Compound  Symmetry  Method  Result  lab value
Ba2Pt  P-3m1  r2SCAN+rVV10  density 5.83 g/cm³; ΔE vs. competing phases -18 meV/atom; cohesive energy 4.19 eV atom⁻¹; D(E_F) 0.44 per eV per atom  -
LaB3N4  P-6m2  DFT (r2SCAN)  density 4.20 g/cm³; ΔE vs. competing phases 152 meV/atom; cohesive energy 6.53 eV atom⁻¹  -
NaBa4Nb3S12  P1  r2SCAN+rVV10  density 3.42 g/cm³; cohesive energy 5.05 eV atom⁻¹  -
LiOs2Be7Si2  P3m1  DFT (r2SCAN)  density 7.22 g/cm³; ΔE vs. competing phases 50 meV/atom; cohesive energy 4.78 eV atom⁻¹; D(E_F) 0.21 per eV per atom  -
KBaVO4  Pnma  DFT (r2SCAN)  density 4.07 g/cm³; ΔE vs. competing phases -26 meV/atom; cohesive energy 5.57 eV atom⁻¹  -
CaGeN2  Pna21  DFT (LDA)  density 4.51 g/cm³  -
Ba2AgO3  Immm  DFT (r2SCAN)  density 6.55 g/cm³; ΔE vs. competing phases -46 meV/atom; cohesive energy 4.62 eV atom⁻¹; D(E_F) 0.10 per eV per atom  -
Ni3CoO4  I4/mmm  r2SCAN+U  density 6.69 g/cm³; ΔE vs. competing phases 5 meV/atom  -
Ca5TlGe2  I4/mcm  DFT (PBE)  density 3.86 g/cm³; ΔE vs. competing phases 24 meV/atom; cohesive energy 2.93 eV atom⁻¹; D(E_F) 0.73 per eV per atom  -
SrCaN  C2/m  optB86b-vdW  density 3.02 g/cm³; ΔE vs. competing phases 4 meV/atom; D(E_F) 0.32 per eV per atom  -
Nb2In7C  R-3m  DFT (r2SCAN)  density 7.64 g/cm³; cohesive energy 3.90 eV atom⁻¹; D(E_F) 0.36 per eV per atom  -
HgCdSiSe4  I-4  r2SCAN+rVV10  density 6.05 g/cm³; ΔE vs. competing phases 4 meV/atom; cohesive energy 3.03 eV atom⁻¹  -
Sc2TcAg2  P4/mmm  DFT (r2SCAN)  density 7.45 g/cm³; ΔE vs. competing phases 99 meV/atom; cohesive energy 4.21 eV atom⁻¹; D(E_F) 0.72 per eV per atom  -
ScZrCo4Si4  P4/mmm  DFT (r2SCAN)  density 6.03 g/cm³; ΔE vs. competing phases -1 meV/atom; cohesive energy 5.46 eV atom⁻¹; D(E_F) 0.40 per eV per atom  -
TbMn2Si2  I4/mmm  DFT (PBEsol)  density 7.10 g/cm³; D(E_F) 0.51 per eV per atom  -
Zn4SeS3  P-43m  DFT (r2SCAN)  density 4.46 g/cm³; ΔE vs. competing phases 8 meV/atom; cohesive energy 3.10 eV atom⁻¹  -
Rb2Pt3S4  Fmmm  DFT (r2SCAN)  density 6.42 g/cm³; ΔE vs. competing phases -2 meV/atom; cohesive energy 4.23 eV atom⁻¹  -
MnZn2As2  P-3m1  DFT (r2SCAN)  density 5.99 g/cm³; cohesive energy 2.63 eV atom⁻¹  -
SbI3  C2/m  r2SCAN+rVV10  density 5.02 g/cm³; cohesive energy 2.13 eV atom⁻¹  SbI3 (R-3): cohesive energy 1.73 eV per atom (heats of formation); SbI3 (hexagonal, R-3): density 4.85 g/cm³ (297 K)
CsRbBr5Cl  Pmn21  r2SCAN+rVV10  density 3.90 g/cm³; ΔE vs. competing phases 1 meV/atom; cohesive energy 2.44 eV atom⁻¹  -
BaCuS2  P4/nmm  r2SCAN+rVV10  density 4.94 g/cm³; ΔE vs. competing phases -20 meV/atom; cohesive energy 4.52 eV atom⁻¹; D(E_F) 0.41 per eV per atom  -
TaFeSb  P63mc  DFT (r2SCAN)  density 10.88 g/cm³; ΔE vs. competing phases 428 meV/atom; cohesive energy 4.82 eV atom⁻¹; D(E_F) 0.27 per eV per atom  -
ScSeBr  Pmmn  r2SCAN+D4  density 4.17 g/cm³; ΔE vs. competing phases 3 meV/atom  -
Ni2BH  I4/mcm  DFT (r2SCAN)  density 7.64 g/cm³; cohesive energy 4.56 eV atom⁻¹; D(E_F) 0.191 per eV per atom  -